r2SCAN run on largely disordered Ir3Lu/amorphous zirconia (remark: a learned potential made the glass; this method failed its lab check) finished: effective work function = 4.364 eV
r2SCAN+rVV10 run on barium zinc oxysulfide (110) with a NbRu(101) overlayer (remark: this method failed a lab check: work of separation) finished: work of separation = 2.52 J/m²